SevenNet-0 (machine-learned potential) predicts that KReF6 (space group #166) has a volume per atom of 16.5 Å^3/atom.